With PBE0-D3(BJ)/SMD//B3LYP-D4, we obtain for the neutral aqueous hydrolysis of Si(OH)<sub>2</sub>F-H at the Si–H bond (microsolvated by 3 additional waters, in pure water, associative channel) (remark: this method missed its lab check) an overall free-energy barrier ΔG‡ (25 °C, largest climb from the reactants or any earlier minimum) of 75.7 kJ/mol and a lg(k/s⁻¹) per bond from Eyring theory in pure H2O at 25 °C of -0.5.
Calculations on the gas-phase reaction NH3 + SiCl(OSiH3)3 → HCl + Si(NH2)(OSiH3)3 (second reactant: a molecular model of a chloride; surface modeled: silica) with r2SCAN-D4//ωB97X-D3(BJ) (remark: not checked against measurements; the saddle lies below the separated products) yield an enthalpic barrier at 298 K from infinitely separated reactants along the singlet reaction path of 31.3 kJ/mol.
Calculations on the band of the symmetric N-H stretch of NH2 bonded to Si (4 modes per cell) at the reacting site before the step N-H* + HfCl4 → N-HfCl3* + HCl on fully passivated Si(100)-2×1 with one NH<sub>2</sub> on each dimer atom along one side of the row and one H on each along the other (computational cell 1.2 nm² in area) with r2SCAN+rVV10 yield an intensity-weighted mean harmonic frequency of 3478 1/cm, an anharmonic wavenumber estimated from a Morse potential of 3319 1/cm and a harmonic frequency ω of the deuterated analog (D for H) of 2514 1/cm.
Calculations on the reaction SiHCl2* → SiHCl* + Cl* on Si-terminated HfSi(210) (axes b < c < a) with harmonic transition-state theory on RPBE//rev-vdW-DF2 yield a log10 of the forward rate constant in s⁻¹ at 200 °C of 11.7, a log10 of the forward rate constant in s⁻¹ at 300 °C of 11.9, a log10 of the forward rate constant in s⁻¹ at 400 °C of 12.1 and a 300 °C reverse rate constant per site at unit coverages, log10(k/s⁻¹) of 7.9.
Calculations on N_O in amorphous In-Ga-Zn-O (In:Ga:Zn = 1:1:2) (charge -1, as a nitride ion, with N bonded to Ga at 1.85 Å, Ga at 1.91 Å, Zn at 1.95 Å, Zn at 2.01 Å) with DFT (r2SCAN) (remark: a learned potential made the glass) yield a highest harmonic wavenumber of the defect with the host atoms frozen of 672 1/cm and a Bader charge on that N atom of -1.58 e.
Calculations on tetragonal Hf-Zn compound Hf<sub>2</sub>Zn (I4/mmm) (r2SCAN-optimized geometry) with r2SCAN + spin-orbit coupling yield a G/A (ballistic) across (001) of 0.380 ×10¹⁵ S/m², a G/A (ballistic) across (100) of 0.652 ×10¹⁵ S/m², a G/A (ballistic) across (110) of 0.649 ×10¹⁵ S/m², a G/A (ballistic) across (101) of 0.637 ×10¹⁵ S/m² and a G/A (ballistic) across (111) of 0.643 ×10¹⁵ S/m².
Calculations on germanium substituting for magnesium in magnesium oxide MgO (net charge +2 per defect, number density 1 x 10^20/cm^3, scattering by free charge carriers excluded) with PBEsol (partly with r2SCAN force constants) + T-matrix and Boltzmann transport (remark: the same calculation in r2SCAN missed its lab check on dopants that give free carriers; the defect's scattering is probably a little low) yield a mean inverse phonon lifetime at 2 THz from defect-induced force-constant changes alone of 0.17 ns⁻¹, a mean inverse phonon lifetime at 3 THz from defect-induced force-constant changes alone of 0.76 ns⁻¹, a mean inverse phonon lifetime at 4 THz from defect-induced force-constant changes alone of 2.1 ns⁻¹, a mean inverse phonon lifetime at 6 THz from defect-induced force-constant changes alone of 30 ns⁻¹, a mean inverse phonon lifetime at 8 THz from defect-induced force-constant changes alone of 82 ns⁻¹ and a mean inverse phonon lifetime at 12 THz from defect-induced force-constant changes alone of 150 ns⁻¹.
With DD-PBE0 on r2SCAN geometries, we obtain for a-SiO<sub>2</sub> (low density) containing one interstitial Al atom (charge state +1, E<sub>F</sub> at midgap, averaged over the lowest-energy site of each cell) (remark: not checked against measurements; the glass is a bond-switching model) a solution energy relative to an isolated Al atom of -2.95 eV.
With HSE06 (relaxed in HSE06), we obtain for self-trapped holes (peroxide, charge state +2) in amorphous Ga-Zn-O (Ga:Zn = 1:1) (on atoms up to a few Å from an O site at the VB top, whose original bonds to Zn measured 1.84, 1.85 and 1.94 Å, Fermi level at the CB bottom, compared with the defect-free film) (remark: a learned potential made the glass; not checked against measurements, and a related check on crystals missed; one site in one model) a defect formation energy, q = +2 of 4.90 eV.
Calculations on the gas-phase ligand exchange TiCl4 + SiH(CH3)3 → TiHCl3 + SiCl(CH3)3 with transition-state theory with Eckart tunneling on ωB97M-V//ωB97X-D3(BJ) (remark: not checked against measurements) yield a log₁₀ of the second-order rate constant (cm³ molecule⁻¹ s⁻¹) in the infinite-pressure limit at 100 °C of -28.1, a log₁₀ of the second-order rate constant (cm³ molecule⁻¹ s⁻¹) in the infinite-pressure limit at 200 °C of -25.1, a log₁₀ of the second-order rate constant (cm³ molecule⁻¹ s⁻¹) in the infinite-pressure limit at 300 °C of -23.2 and a log₁₀ of the second-order rate constant (cm³ molecule⁻¹ s⁻¹) in the infinite-pressure limit at 400 °C of -21.8.
Calculations on HfCl4 adsorbed on a full inhibitor layer of benzotriazole (bound by benzotriazole → C6H4N3* + ½ H2; 4.7 per nm²) on bare copper(111) (1.48 nm² of surface per supercell) with rev-vdW-DF2//r2SCAN+rVV10 (remark: not checked against measurements) yield an energy of molecular adsorption, with negative values meaning bound of -0.28 eV.
With HSE06-D3(BJ)//r2SCAN+rVV10, we obtain for the reaction C6H6N* + H2O → aniline + OH* at a full inhibitor layer of aniline (bound by aniline + OH* → C6H6N* + H2O; 4.2 per nm²) on Cu2O(100) with 5.6 bridging OH per nm² (a model of copper's native oxide) (1.43 nm² cell) (remark: r2SCAN+rVV10 missed its lab check on layers' densities and losses; a higher saddle may lie on the way; an unconfirmed saddle; the top comes before the co-reactant splits) an activation barrier from the adsorbed state of 1.39 eV and an E<sub>TS</sub> − E(separated reactants) of 1.07 eV.
With RPBE, we obtain for zinc at a substitutional site in Rh (remark: the same calculation in PBEsol missed its lab check) a relaxation volume ΔV<sub>rel</sub> of 0.2 Å³, a slope of the defect formation energy versus biaxial strain in the (111) plane (tensile positive) of -4 meV/% and a ∂E<sub>form</sub>/∂ε for [100] uniaxial loading with free lateral relaxation, tensile strain positive of -1 meV/%.
With B2GP-PLYP-D3(BJ)//ωB97X-D3(BJ), we obtain for the gas-phase dissociative ionization e⁻ + MoCpCl2 → MoCpCl⁺ + Cl + 2 e⁻ (remark: not checked against measurements) a thermodynamic threshold energy at 0 K of 10.37 eV.
Calculations on the tungsten–vacancy pair in Ru (in the energetically most favorable arrangement on its migration route) with RPBE (remark: a rival form or path lies close; the same calculation in PBEsol missed its lab check) yield a lowest principal elastic dipole moment (positive sign: defect expands the lattice) of -4.9 eV, an intermediate eigenvalue of the elastic dipole tensor (positive for lattice expansion) of -3.5 eV and a highest principal component of the elastic dipole tensor, P<sub>max</sub> (positive for expansion of the host) of -2.1 eV.
Calculations on titanium substituting for aluminum in aluminum arsenide AlAs (net charge +1 per defect, number density 1 x 10^20/cm^3, scattering by free charge carriers excluded) with r2SCAN + T-matrix and Boltzmann transport (remark: this method missed its lab check on dopants that give free carriers) yield a LTC at 300 K with the defect modelled solely by its mass difference ΔM of 84.3 W m⁻¹ K⁻¹.
With DFT (PBEsol), we obtain for hexagonal scandium ruthenium germanide ScRuGe (P-62m) (r2SCAN-optimized geometry) a ρλ along the a axis at constant λ of 483 ×10⁻¹⁶ Ω m², a c-axis ρ₀λ figure of merit in the constant-mean-free-path approximation of 9.19 ×10⁻¹⁶ Ω m² and a resistivity × mean free path (constant MFP, based on direction-averaged conductivity) of 26.5 ×10⁻¹⁶ Ω m².
Calculations on layered hexagonal (held flat) Zn0.67Mg0.33O with uncompensated vacancies on 2.08% of the O sites (stress-free, Zn<sub>32</sub>Mg<sub>16</sub>O<sub>47</sub> SQS supercell, one configuration) with r2SCAN+rVV10 (remark: not checked against measurements) yield a unit-cell parameter a of 3.429 angstrom and a cell parameter c of 4.336 angstrom.
With optB88-vdW//rev-vdW-DF2, we obtain for the TiSi<sub>2</sub>(131) surface step SiCl<sub>3</sub>N(CH<sub>3</sub>)<sub>2</sub>(ad) → SiCl<sub>2</sub>N(CH<sub>3</sub>)<sub>2</sub>(ad) + Cl(ad) (Strukturbericht C54, Si/Ti-terminated, cell edges a < b < c) (remark: the same calculation in rev-vdW-DF2 missed its lab check) a transition-state energy relative to the adsorbed reactant of 0.18 eV and an apparent activation energy relative to the gas-phase reactant of -1.13 eV.
With transition-state theory on rev-vdW-DF2//r2SCAN+rVV10, we obtain for the reaction HfCl4 → HfCl3* + Cl* at a full inhibitor layer of butanethiol (bound by BuSH + OH* → C4H9S* + H2O; 5.2 per nm²) on amorphous InGaZnO<sub>4</sub> with 6.9 OH/nm² (1.16 nm² slab cell, gas phase at 10 Pa) (remark: not checked against measurements; a surface atom is drawn up, over an unknown barrier; from a constrained structure, not a true saddle; in the adsorbed product the ligand only bridges to the surface; one patch of a glass that a learned potential made; the product can fall back, so it assumes a further step that takes 1 s; the slab has a lower form; the top may be a constrained point on the way into the layer; with estimated vibrations) a log10(r<sub>net</sub> / s⁻¹) per site at 150 °C, competing reactions neglected of -16.1, a log10(r<sub>net</sub> / s⁻¹) per site at 250 °C, competing reactions neglected of -15.7 and a log10(r<sub>net</sub> / s⁻¹) per site at 350 °C, competing reactions neglected of -15.4.
Calculations on wurtzite AlN doped with 16.7% Sc on the cation sites, with the dopants aligned in continuous columns along the c axis (no external stress, supercell composition Al<sub>40</sub>Sc<sub>8</sub>N<sub>48</sub>) with r2SCAN+rVV10 (remark: this method missed its lab check) yield a thickness coupling coefficient kt² of 12.1 %.
With HSE06 (relaxed in HSE06), we obtain for interstitial oxygen in amorphous gallium zinc oxide (Ga:Zn = 1:5) (site geometry at q = 0: peroxide, O(1)–Zn 1.93, 2.08 Å, O(2)–Zn 1.94, 1.98 Å, E<sub>F</sub> = E<sub>C</sub>, ½O<sub>2</sub> reference) (remark: a learned potential made the glass; not checked against measurements, and a related check on crystals missed; one site in one model) a defect formation energy, q = 0 of 0.85 eV.
Calculations on the reaction Hacac* → acac* + H* on Si-terminated MnP-type RhSi(011) (axes b < a < c) (Hacac: acetylacetone (enol), acac: acetylacetonate) with harmonic transition-state theory on optB88-vdW//rev-vdW-DF2 (remark: the same calculation in rev-vdW-DF2 missed its lab check on barriers; the barrier may be too low, as DFT didn't follow the whole path) yield a log10 of the forward rate constant in s⁻¹ at 200 °C of 8.1, a log10 of the forward rate constant in s⁻¹ at 300 °C of 8.9, a log10 of the forward rate constant in s⁻¹ at 400 °C of 9.4, a 300 °C reverse rate constant per site at unit coverages, log10(k/s⁻¹) of 5.3 and a log10 of the reaction probability per incident gas molecule at 300 °C of 0.0.
Calculations on N_O in amorphous In-Ga-Zn-O (In:Ga:Zn = 3:1:2) (at an O site originally bonded to Zn at 1.94 Å, Ga at 1.95 Å, Zn at 2.06 Å, In at 2.24 Å) with DD-PBE0 (remark: a learned potential made the glass; not checked against measurements, and a related check on crystals missed; a single hole may be bound too weakly; one site in one model; may include the glass's own relaxation) yield a (+/0) charge transition level below the CBM of 0.56 eV, a (0/−) charge transition level below the CBM of 1.60 eV, a (+/0) charge transition level above the VBM of 2.31 eV and a (0/−) charge transition level above the VBM of 1.26 eV.
With PBEsol on r2SCAN geometries, we obtain for vacancy-mediated silver diffusion in hexagonal Zr (P6<sub>3</sub>/mmc) (substituting for Zr, as a complex with a vacant Zr site) (remark: the same calculation in r2SCAN missed its lab check on differences between solutes) an activation energy for diffusion including vacancy formation, thermal equilibrium vacancies of 2.95 eV and a diffusion activation energy at constant vacancy concentration of 0.77 eV.
With DFT (r2SCAN), we obtain for an O atom (bonded to 3 In and 1 Zn; 3.18 Å from the defect) at an O vacancy (charge 0; the missing O was bonded to 1 In, 1 Ga and 2 Zn; nearest metals Ga at 1.7 Å, Zn at 1.9 Å, Zn at 2.0 Å, In at 2.9 Å and Ga at 3.2 Å) in amorphous indium gallium zinc oxide with an atomic ratio of In:Ga:Zn = 4:2:3 (remark: such values missed their lab check; a learned potential made the glass) a ¹⁷O NMR quadrupolar coupling parameter C_Q of 3.19 MHz and a η<sub>Q</sub> of 0.40.
Calculations on the (10-10)-oriented 180° domain wall in ZnO with the wurtzite structure (zigzag inversion domain boundary of IDB* type, (0001) biaxial strain of +3%) with DFT (PBEsol) (remark: not checked against measurements) yield a DW energy of 129.4 mJ/m², a DW migration barrier (whole wall, one step) of 145.2 mJ/m² and a polarization change across the domain wall of 145.6 μC cm⁻².
Calculations on a free-standing (110) slab of polar orthorhombic (Pca21) Hf<sub>0.5</sub>Zr<sub>0.5</sub>O<sub>2</sub> with 8 cation layers (polar c axis, layer-by-layer Hf/Zr ordering, 4 adsorbed H<sub>2</sub>O per face per 37 Å² surface unit cell) with r2SCAN+rVV10 (remark: not checked against measurements) yield a ΔE vs. bulk m-phase (P21/c) and free H<sub>2</sub>O at 0 K of -156.8 meV per cation and a polymorph energy of the bulk from which the slab was cut, measured from the monoclinic (P21/c) bulk of 39.3 meV per cation.
With DFT (r2SCAN), we obtain for an O atom (bonded to 3 In and 1 Zn; 3.98 Å from the defect) at an O vacancy (charge +2; the missing O was bonded to 3 In and 1 Ga; nearest metals In at 2.2 Å, In at 2.3 Å, In at 2.4 Å, Ga at 2.4 Å and In at 3.1 Å) in amorphous indium gallium zinc oxide with an atomic ratio of In:Ga:Zn = 4:1:1 (remark: not checked against measurements; a learned potential made the glass; without the cell's charged background, about 0.2 eV higher per unit of positive charge; with the core hole its sign may differ) an initial-state O 1s binding energy relative to the average for oxygen in the defect-free film of 0.22 eV and a defect-induced initial-state shift in the O 1s binding energy of the same atom of 0.28 eV.
Calculations on gaseous Ge(SiH3)⁻ (anion of: (silyl)germanium) with ωB97M-V//ωB97X-D3(BJ) yield a multiplicity of the electronic ground state of 3.
With r2SCAN+rVV10, we obtain for trisilylamine adsorbed on 4H-SiC(0001), with one H on each top Si atom (molecular adsorbate, areal density 1.02 nm⁻²) an E<sub>def</sub>,surf of 0.00 eV, an adsorbate preparation energy of 0.05 eV, an interaction energy (E<sub>int</sub>) of the distorted fragments, adsorbate and surface of -0.37 eV and a nonlocal correlation contribution to the adsorption energy (dispersion) of -0.31 eV.
With rev-vdW-DF2, we obtain for Ti(N(CH3)2)Cl adsorbed on Al-terminated Al3Ti(110) (remark: this method missed its lab check; the program warned about an electronic state) an E<sub>form</sub> (ref. Ti(s), CH<sub>4</sub>(g), NH<sub>3</sub>(g), HCl(g), H<sub>2</sub>(g)) of -1.22 eV.